Calculated properties

Crystal	Theory	Calculated direct band gap [eV]	experimental value
stannite-type Cu2GeHgS4	r2SCAN50+SOC	3.680	Cu2GeHgS4 (high-temperature orthorhombic, Pmn21): band gap = 1.6 eV